Simulation summary

Task: estimate the B3LYP-D4/C-PCM result for the third transition state in the aqueous cleavage of the Si-C bond of SiF3-CH2F (a cluster model of a low-k film, as made or after a plasma) by HF2⁻ (3 further explicit waters, etchant at 1 mol/L, associative path; at this point: Si-C breaks and 2 H transfers).
Answer: Si(central)–C(leaving) bond length 2.318 Å and magnitude of the unstable-mode frequency 1288 cm-1

Task: estimate the ωB97X-D3(BJ) result for an intermediate of the gas-phase reaction CoCp(CO)2 + Si(OH)(OSiH3)3 → Co(OH)(CO)2 + Si(OSiH3)3(cyclo[CHCHCHCHCH]) (singlet, with both the old and the new bonds, off the path; second reactant: a molecular model of a lone silanol; surface modeled: silica).
Answer: Si-C internuclear distance for the bond formed in going from reactants to products 1.91 Å and Si-C Mayer bond order (bond formed by the reaction) 0.92

Q: What does B3LYP-D4/C-PCM give for the first transition state in the aqueous cleavage of the Si-C bond of Si(OSiH3)(OH)2-CH3 (a cluster model of a low-k organosilicate) by water (helped by NH3) (3 further explicit waters, etchant at 1 mol/L, associative path; at this point: Si-O forms and H transfer)?
A: The Si(central)–C(leaving) bond length is 1.875 Å, the magnitude of the unstable-mode frequency is 733 cm-1, the r(Si–O, forming) is 1.961 Å and the ∠(incoming group···central atom–leaving group) is 89 deg.

Task: estimate the ωB97X-D3(BJ) result for the reactant complex of the gas-phase reaction Al(CH3CH(CH3)O)(CH3)2 + Si(NH2)(OSiH3)3 → Al(CH3CH(CH3)O)(CH3)(NH2) + Si(CH3)(OSiH3)3 (singlet; second reactant: a molecular model of an amino group on oxide; surface modeled: silicon oxynitride).
Answer: Si-C internuclear distance for the bond formed in going from reactants to products 4.03 Å and Si-C Mayer bond order (bond formed by the reaction) 0.00

Q: What does ωB97X-D3(BJ) give for the gas-phase protolysis SiCl(CH3)3 + CH3CH2OH → SiCl(CH3)2(OCH2CH3) + CH4?
A: The R_Si–C (reacting bond in reactant 1) is 1.86 Å, the first-reactant Mayer bond order for the Si–C bond that undergoes reaction is 1.15, the Si partial charge in the first reactant (Hirshfeld scheme) is 0.39 e, the reacting H-O bond distance in reactant 2 is 0.96 Å and the Mayer bond index for the H-O bond that reacts in the second reactant is 0.98.

Q: What does B3LYP-D4/C-PCM give for the intermediate in the aqueous cleavage of the Si-C bond of Si(OH)3-CH2Si(OH)3 (a cluster model of SiC or SiCO) by HF (3 further explicit waters, etchant at 1 mol/L, associative path; at this point: adduct)?
A: The Si(central)–C(leaving) bond length is 1.894 Å, the new Si–F bond length is 1.790 Å and the angle between the newly formed bond and the leaving-group bond is 92 deg.

Q: What does ωB97X-D3(BJ) give for the gas-phase protolysis SiH(CH3)3 + CH3SH → SiH(CH3)2(SCH3) + CH4?
A: The R_Si–C (reacting bond in reactant 1) is 1.87 Å, the first-reactant Mayer bond order for the Si–C bond that undergoes reaction is 1.11, the Si partial charge in the first reactant (Hirshfeld scheme) is 0.36 e, the reacting H-S bond distance in reactant 2 is 1.34 Å and the Mayer bond index for the H-S bond that reacts in the second reactant is 0.98.

Q: What does ωB97X-D3(BJ) give for the complex of AlH(CH3)F with SiF3CH3 formed when AlH(CH3)2 and SiF4 exchange ligands in the gas phase (singlet)?
A: The Si-C internuclear distance for the bond formed in going from reactants to products is 1.82 Å and the Si-C Mayer bond order (bond formed by the reaction) is 1.21.

Task: estimate the B3LYP-D4/C-PCM result for the first transition state in the aqueous cleavage of the Si-C bond of Si(CH3)(OH)2-CH3 (a cluster model of a low-k organosilicate) by water (3 further explicit waters, in pure water, dissociative path; at this point: Si-C breaks and 3 H transfers).
Answer: Si(central)–C(leaving) bond length 2.047 Å and magnitude of the unstable-mode frequency 1224 cm-1